crystal & space group & functional & remark & E_f [eV per atom] & measured \\
\hline
TaW2Mo & F-43m & DFT-LDA & doubtful: it includes the strain energy of another functional's geometry & -0.1 & - \\
SrAg2GaS4 & I-42m, tetragonal & GGA-PBEsol & - & -0.8 & - \\
ordered Al0.25Ga0.75P0.5Sb0.5 & Pm, monoclinic & SCAN & doubtful: it includes the strain energy of another functional's geometry & -0.3 & - \\
beta′-MoO3 & - & WC & doubtful: it includes the strain energy of another functional's geometry & -2.0 & MoO3 (Pnma): formation enthalpy -756 kJ/mol (298 K) \\